Crystal & Space group & Case & Method & Remark & Top optical phonon [cm⁻¹] \\
\hline
LaSc₂AlN₄ & Pmmm & - & r2SCAN meta-GGA & without LO-TO splitting & 654 \\
CuPt-ordered InAlP₂ & - & biaxially strained by -2% in the (0001) plane & PET-OMat-S+D3(BJ) (machine-learned potential) & without LO-TO splitting & 432 \\
CaAl2S4 & R-3m & +4.5% shear strain between [1-100] and [0001] & vdW-DF3-opt2 & without LO-TO splitting & 575 \\
Cs₂PbCl₂At₂ & I4/mmm & - & HSE06 hybrid DFT & without LO-TO splitting & 100 \\
Fe₂Si & P3̄m1 & biaxially strained by +1% in the (0001) plane & DFT (PBEsol) & without LO-TO splitting & 359 \\
RbBaSb & P4/nmm & - & DFT (PBEsol) & without LO-TO splitting & 102 \\
Zr₃CuAu₂Ga₃Sn₃ & P1̄ & - & PET-MAD-S 1.6 (machine-learned potential) & without LO-TO splitting & 227 \\
MoGeP & P4/nmm & - & HSE06 hybrid DFT & without LO-TO splitting & 362 \\
Sr2CrNbO6 & C2/m & +3% uniaxial strain along [010], other dimensions held & PET-OMat-S+D3(BJ) (machine-learned potential) & not the ground state; without LO-TO splitting & 783 \\
Y₂AlGaW₂O₁₂ & P3̄ & using the Sc₂AlGaW₂O₁₂ cell parameters & DFT (PBEsol) & without LO-TO splitting & 903 \\
BaBiO₂Br & I4mm & using the BaBiO₂I cell parameters & DFT (PBEsol) & without LO-TO splitting & 394 \\
NbS2F2 & P-1 & at 4 GPa & rVV10 & without LO-TO splitting & 564 \\